strontium calcium zirconium oxide SrCaZr2O6 (space group I-42m) by r2SCAN0 (remark: doubtful: it includes the strain energy of another functional's geometry) -> alloy formation enthalpy from the I4/mcm parent compounds SrZrO3 and CaZrO3 -0.201 meV per atom
strontium calcium zirconium oxide SrCa3Zr4O12 (space group P-42m) by r2SCAN0 (remark: doubtful: it includes the strain energy of another functional's geometry) -> alloy formation enthalpy from the I4/mcm parent compounds SrZrO3 and CaZrO3 2.275 meV per atom